{"formula": "Y3NiCd2", "sg": "No. 164", "xc": "rev-vdW-DF2", "average DOS within approximately ±0.2 eV of the Fermi level [states/eV per atom]": 0.679}
{"formula": "Hg4Se3S", "sg": "No. 8", "xc": "r²SCAN+D3(BJ)", "ρ_calc [g/cm3]": 8.294, "mean nearest-neighbor separation [Å]": 2.463, "unit-cell parameter a [Å]": 8.835, "b [Å]": 13.10, "cell parameter along the c axis [Å]": 8.620, "lattice angle β of the conventional cell [°]": 120.7}